Computed values

Crystal & Space group & Case & Method & Remark & Result \\
\hline
rutile O$_{2}$Ti & P4$_{2}$/mnm & F$_\text{O}$, charge 0, spin 1/2, about Cs symmetry, nucleus: Ti with 5 O at 1.98 to 2.04 Å and 1 F at 2.08 Å, with the most spin & HSE06 & - & net spin on the atom (in its Voronoi cell) 0.770 electrons; net s spin on the atom (in its PAW sphere) 0.006 electrons; net p spin on the atom (in its PAW sphere) 0.006 electrons; net d spin on the atom (in its PAW sphere) 0.752 electrons \\
α-quartz O$_{2}$Si & P3$_{2}$21 & C$_\text{Si}$–Ge$_\text{Si}$ complex, charge +1, spin 1/2, about C1 symmetry, nucleus: Si with 4 O at 1.61 Å, 4.12 Å from the atom with the most spin & DD-PBE0 on HSE06 geometries & - & net spin on the atom (in its Voronoi cell) 0.000 electrons \\
m-O$_{2}$Zr & - & Sn$_\text{Zr}$, charge +1, spin 1/2, about C1 symmetry, nucleus: Sn with 7 O at 2.03 to 2.41 Å, part of the defect, 2.17 Å from the atom with the most spin & PBEsol on HSE06 geometries & - & net spin on the atom (in its Voronoi cell) -0.005 electrons \\
zincblende Si$_{0.5}$Ge$_{0.5}$ & F$\bar{4}$3m & B$_\text{Ge}$–H$_\text{i}$ complex, an ordered alloy, charge -1, spin 1/2, about C3v symmetry, nucleus: Ge with 4 Si at 2.40 to 2.41 Å, 5.87 Å from the atom with the most spin, mean of 3 alike & DD-PBE0 on HSE06 geometries & this charge is never the stable one; probably depends on the cell's size & net spin on the atom (in its Voronoi cell) 0.015 electrons \\
rutile SnO2 & P42/mnm & N on O's site, charge +1, spin 1, about Cs symmetry, nucleus: Sn with 6 O at 2.05 to 2.10 Å, 4.83 Å from the atom with the most spin & r2SCAN on HSE06 geometries & this charge is never the stable one & net spin on the atom (in its Voronoi cell) 0.000 electrons \\
beta-N$_{4}$Si$_{3}$ & - & Hf$_\text{Si}$, charge -1, spin 1/2, about Cs symmetry, nucleus: Si with 4 N at 1.67 to 1.77 Å, 2.95 Å from the atom with the most spin & PBEsol on HSE06 geometries & - & net spin on the atom (in its Voronoi cell) 0.014 electrons \\
monoclinic HfO2 & P21/c & Ru on Hf's site, charge -3, spin 1/2, about C1 symmetry, nucleus: O with 3 Hf at 2.04 to 2.13 Å, 3.14 Å from the atom with the most spin & r2SCAN on HSE06 geometries & this charge is never the stable one & net spin on the atom (in its Voronoi cell) 0.005 electrons \\
diamond cubic Si & Fd-3m & Au on Si's site next to B on Si's site, charge +1, spin 1/2, about C3v symmetry, nucleus: Si with 4 Si at 2.35 to 2.36 Å, 5.74 Å from the atom with the most spin, mean of 3 alike & DD-PBE0 on HSE06 geometries & sensitive to the k-mesh & net spin on the atom (in its Voronoi cell) 0.012 electrons \\
Si2N2O & Cmc21 & vacancy of O next to a vacancy of Si, charge 0, spin 1, about C1 symmetry, nucleus: Si with 1 O at 1.63 Å and 3 N at 1.69 to 1.74 Å, 1.69 Å from the atom with the most spin, the higher in isotropic coupling's size of 2 such & DD-PBE0 on HSE06 geometries & the ground state is unsure & net spin on the atom (in its Voronoi cell) 0.006 electrons \\
monoclinic GaInO$_{4}$Zn & P2/m & Hf$_\text{In}$–V$_\text{In}$ complex, Ga and Zn ordered in rows, charge -1, spin 1/2, on the In site with 6 O at a mean 2.19 Å and the In site with 6 O at a mean 2.19 Å, about C1 symmetry, nucleus: In with 6 O at 2.13 to 2.21 Å, 5.06 Å from the atom with the most spin & r2SCAN on HSE06 geometries & - & net spin on the atom (in its Voronoi cell) 0.000 electrons \\
4H-CSi & P6$_{3}$mc & N$_\text{C}$–V$_\text{C}$ complex, 4H polytype, charge 0, spin 1/2, on the hexagonal site of C and the quasi-cubic site of C, about Cs symmetry, nucleus: Si with 3 C at 1.88 to 1.92 Å and 1 Si at 2.63 Å, with the most spin, mean of 2 alike & r2SCAN on HSE06 geometries & - & net spin on the atom (in its Voronoi cell) 0.225 electrons \\
wurtzite GaN & P6$_{3}$mc & Cr$_\text{Ga}$, charge 0, spin 3/2, about C1 symmetry, nucleus: Cr with 4 N at 1.95 to 1.99 Å, part of the defect and with the most spin & HSE06 & - & net spin on the atom (in its Voronoi cell) 2.819 electrons; net s spin on the atom (in its PAW sphere) 0.028 electrons; net p spin on the atom (in its PAW sphere) 0.036 electrons; net d spin on the atom (in its PAW sphere) 2.721 electrons \\
zinc-blende GaP & F-43m & interstitial H, charge 0, spin 1/2, about C3v symmetry, nucleus: P with 1 H at 1.50 Å and 4 Ga at 2.38 to 2.63 Å, 2.63 Å from the atom with the most spin & DD-PBE0 on HSE06 geometries & this charge is never the stable one & net spin on the atom (in its Voronoi cell) 0.087 electrons \\
diamond (C) & - & C$_\text{i}$–C$_\text{i}$ complex, charge +1, spin 1/2, about C2h symmetry, nucleus: C with 4 C at 1.51 to 1.55 Å, 2.13 Å from the atom with the most spin, mean of 4 alike & r2SCAN on HSE06 geometries & - & net spin on the atom (in its Voronoi cell) 0.029 electrons \\
hexagonal La$_{2}$O$_{3}$ & - & Al$_\text{La}$, charge +1, spin 1/2, about Cs symmetry, nucleus: La with 7 O at 2.32 to 2.67 Å, 2.67 Å from the atom with the most spin & HSE06 & - & net spin on the atom (in its Voronoi cell) 0.013 electrons; net s spin on the atom (in its PAW sphere) 0.001 electrons; net p spin on the atom (in its PAW sphere) 0.011 electrons; net d spin on the atom (in its PAW sphere) -0.002 electrons; net f spin on the atom (in its PAW sphere) 0.003 electrons \\